DFT results

According to HSE06 hybrid DFT, Co on the Si site in 4H-silicon carbide (4H polytype, charge 0, spin 1/2, on the hexagonal site of Si, about Cs symmetry, nucleus: C with 3 Si at 1.87 to 1.89 Å and 1 Co at 1.93 Å, 1.93 Å from the atom with the most spin, mean of 2 alike) (remark: may be spin-contaminated) has an isotropic ¹³C hyperfine coupling a of -39.1 MHz, an axial ¹³C hyperfine coupling b (A∥ = a + 2b) of -14.2 MHz, a net spin on the atom (in its Voronoi cell) of -0.155 electrons, a net s spin on the atom (in its PAW sphere) of -0.009 electrons and a net p spin on the atom (in its PAW sphere) of -0.095 electrons.